Calculated properties

1. ZnF2(110), reaction Zn* + 2 F* + SiBr4(g) → Zn vacancy + ZnFBr(g) + SiFBr3(g) at a top Zn atom (originally bonded to 5 F), 1.65 nm² cell: ωB97M-V//r2SCAN+rVV10 (remark: r2SCAN+rVV10 missed its lab check on which materials etch) energy change of the overall reaction per etched atom 2.45 eV
2. bulk ZnO [P63mc], etch reaction ZnO(s) + 2 CF3COOH(g) → Zn(CF3COO)2(g) + H2O(g): r2SCAN+rVV10 energy change of the overall reaction per etched atom 0.96 eV
3. fluorinated alpha-Al2O3(0001), 15.3 F/nm², reaction Al* + 3 F* + 3 Hacac(g) → Al vacancy + Al(acac)3(g) + 3 HF(g) at a top Al atom (originally bonded to 3 O and 3 F), 1.37 nm^2 surface supercell: HSE06-D3(BJ)//r2SCAN+rVV10 (remark: r2SCAN+rVV10 missed its lab check on which materials etch) energy change of the overall reaction per etched atom 3.43 eV
4. YF3 in its bulk form [Pnma], etch reaction YF3(s) + CH4(g) → YF2(CH3)(g) + HF(g): ωB97M-V//r2SCAN+rVV10 (remark: only r2SCAN+rVV10 has a lab check's verdict) energy change of the overall reaction per etched atom 7.51 eV